First-principles data

hafnium orthosilicate (HfSiO4) (Cmmm, orthorhombic), (010) surface plane, 13.1 Å film by rSCAN → calculated Eg 2.19 eV [observed: bulk HfSiO4 (amorphous): band gap 6.0 eV]
caesium hexachlorogermanate (Cs2GeCl6), slab model of the (111) surface, about 11 Å thick, with Li for the outermost Cs by PBE → calculated Eg 1.94 eV